{"formula": "NbWGeSi3", "sg": "Amm2, no. 38", "case": "ε_biax = +3.6% in the (100) plane", "xc": "rev-vdW-DF2", "density of states within about 0.2 eV of the Fermi level [states/eV per atom]": 0.291}
{"formula": "CoNi2Si6", "sg": "I4/mmm, no. 139", "xc": "GGA-PBEsol", "density of states within about 0.2 eV of the Fermi level [states/eV per atom]": 0.151}